[r2SCAN meta-GGA] Ag5Au7 (C2/m, #12), Pb(Ag) center (next to 5 Ag and 7 Au), substituted fraction x = 1/15: substitutional energy = 0.6 eV
[DFT (PBEsol)] AlPt4Sr2Si3 (C222, #21), Ba(Sr) center, substituted fraction x = 1/6: a-axis length = 6.040 Å, unit-cell parameter b = 6.038 Å, lattice parameter c = 10.10 Å, ⟨dNN⟩ (dopant site, 16-fold coordination) = 3.309 Å, relative variation of the volume per atom = 1.019 %
[r2SCAN meta-GGA] MgPd5Te (P4/mmm), neutral Mg vacancy, 28-atom cell: average outward movement of the atoms coordinating the defect site = -0.029 Å, largest host-atom relaxation distance = 0.041 Å
[r2SCAN meta-GGA] A15 Nb3Si (Pm-3n, #223), Ru(Nb) center, substituted fraction x = 1/24: a-axis length = 5.080 Å, ⟨dNN⟩ (dopant site, 14-fold coordination) = 2.941 Å, relative variation of the volume per atom = -1.049 %